DFT results

Within r²SCAN, rubidium potassium gold arsenide (RbKAuAs) [P2₁/m, monoclinic] is found to have a mean distance from the Au site to its 2 nearest neighbours of 2.505 Å. cesium rubidium gold phosphide (Cs₃RbAu₂P₂) [Pm, monoclinic] was studied in HSE, where its mean distance from the Au site to its 2 nearest neighbours equals 2.402 Å. AuBiO2 [C2/m] was studied in HSE, where its mean distance from the Au site to its 2 nearest neighbours equals 2.008 Å.